DFT results

[r2SCAN meta-GGA] Tc2Al2GeSi in P4mm, no. 99, H interstitial defect (H_i): interstitial hydrogen binding energy = -1.10 eV, V(host + one H atom) − V(host) = 3.3 Å3, change in total cell magnetisation on addition of one hydrogen atom = 0.00 μB
[r2SCAN meta-GGA] RbAl(SeO3)2 in R-3m, no. 166: cell volume per atom = 15.2 Å^3/atom
[r2SCAN meta-GGA] ThRe2B2 in Fddd: heat of formation = -0.34 eV per atom
[r2SCAN meta-GGA] Pb(HF)(AsF6)2 in P21/c, no. 14: heat of formation = -2.29 eV per atom
[r²SCAN+rVV10] Nowotny–Juza LiMgAs(110) surface: surface energy = 0.85 J/m²
[band alignment (HSE06, as a correction to r²SCAN+rVV10)] Pb3Cu2Si2S8(001) surface in C2, no. 5, against: CdTe: ΔEc relative to CdTe (HSE06, most stable surface) = 1.1 eV, Ev(CdTe) − Ev (HSE06, lowest-energy facet) = -0.6 eV, HSE06 min(CBO, VBO) vs. CdTe = -0.60 eV
[r2SCAN meta-GGA] Ra3CoScO6 in I4mm, no. 107: total magnetic moment per atom = 0.00 μ_B/atom
[our DFT code (PBE)] NbC/(AlN)_10/GaN heterostructure (ε = −2%, In position: channel plane 4) (remark: planes in order from the GaN): sheet density = 16.7 10¹²/cm², average barrier height = 2.10 eV, buckling of the flattest nitride plane = 0.61 Å, depth of the confined electron gas = 8.18 Å, subband energy separation = 1.15 eV
[r²SCAN+rVV10] AgSnSb2Te5 in P3m1: cell volume per atom = 29.9 Å^3/atom
[r2SCAN meta-GGA] KPd2Ag in R-3m, no. 166: cell volume per atom = 20.2 Å^3/atom
[r2SCAN meta-GGA] La3CuBeS6(10-12) surface in P63, no. 173: surface energy = 0.52 J/m²
[r²SCAN+rVV10] TbScCl6 in P42nm, no. 102: heat of formation = -2.57 eV per atom
[HSE06 hybrid DFT] RbSn2Cl5 in I4/mcm, no. 140: calculated smallest direct band-gap energy Eg,dir = 3.88 eV
[r2SCAN meta-GGA] TbScNi2Sb2 in P-4m2, no. 115, H interstitial defect (H_i) (remark: 4f moments left out): interstitial hydrogen binding energy = -0.80 eV, V(host + one H atom) − V(host) = 6.5 Å3, change in total cell magnetisation on addition of one hydrogen atom = 0.00 μB
[r²SCAN+U] vanadyl molybdate (VMoO5) in Cm, no. 8: heat of formation = -2.13 eV per atom
[r2SCAN meta-GGA] rubidium silicofluoride (Rb2SiF6) in P-3m1, no. 164: cell volume per atom = 14.9 Å^3/atom
[PBEsol Born-Oppenheimer dynamics] Cd primary knock-on atom in GaSb strained by −2.2%: threshold displacement energy (TDE) = 5.79 eV
[r²SCAN+rVV10] AgRe3Se5 in P-1: cell volume per atom = 22.5 Å^3/atom
[r2SCAN meta-GGA] ThIr2Si2 in I4/mmm, (103) surface: surface energy = 1.67 J/m²
[our DFT code (LDA)] antimony in silver at −1.4 GPa and 400 °C (remark: positive pressure is hydrostatic tension): relaxation volume per solute atom = 7.70 Å3, attempt frequency = 2.33 THz, activation energy for solute diffusion = 1.70 eV, log10 of the solute diffusion coefficient in cm²/s = -14.72
[r²SCAN+rVV10] LaAgC in P21/c, no. 14, treated as non-magnetic: cell volume per atom = 20.4 Å^3/atom
[r2SCAN meta-GGA] PrNiH2 in Cmcm, no. 63: heat of formation = -0.43 eV per atom
[HSE (33% exact exchange) defect energies in mass action] crystal of SnS grown at anion share 0.9 and a temperature of 700 °C, with sodium doping of 10^20.2 per cm³: log10 hole carrier concentration (cm-3) = 20.21, log10 of the compensating charge density in e/cm³ = 17.52
[r²SCAN with spin-orbit coupling] Na2HgO2 in I4/mmm, no. 139: VBM spin splitting (r2SCAN) = 0.000 meV, Rashba parameter at the VBM (r2SCAN) = 0.00 eV Å, conduction-band-edge spin splitting calculated with r²SCAN = 0.000 meV, Rashba parameter at the conduction band minimum (r2SCAN) = 0.00 eV Å, valence-band-edge valley splitting calculated with r²SCAN = 0.000 meV
[r²SCAN+rVV10] Hg2GaTaO6 in R-3, no. 148: total magnetic moment per atom = 0.00 μ_B/atom
[r2SCAN meta-GGA] lithium magnesium borate (LiMgBO3) in C2/c, no. 15: cell volume per atom = 9.4 Å^3/atom
[r²SCAN+rVV10, against HSE06's band edges] ReSeS in F-43m, interstitial H: donor level below the CBM = 1.07 eV, interstitial hydrogen acceptor energy EA − EV = 0.80 eV, ionisation energy of the defect's deepest level with respect to the closer band edge = 0.27 eV
[r2SCAN meta-GGA] CaCoGe in Pnma: theoretical density = 5.16 g/cm³, cohesion energy = 3.90 eV per atom, D(EF) = 0.517 per eV per atom
[VASP (PBE, rigid bands)] Br|Ge4Si2|Br with 20×10¹² holes per cm²: band gap change due to the Stark effect = 156 meV, capacitance-equivalent thickness (CET) = 1.56 nm
[r²SCAN+rVV10] RhTeCl in P-3m1, no. 164: cell volume per atom = 23.3 Å^3/atom
[HSE06 hybrid DFT] lead metagermanate (PbGeO3) in R-3, no. 148: calculated smallest direct band-gap energy Eg,dir = 4.31 eV
[an optimally tuned hybrid (PBE-based, with a spin-orbit correction)] bismuth(III) chloride (BiCl3) in P-3, no. 147: min. direct gap minus Eg (optimally tuned hybrid DFT) = 0.27 eV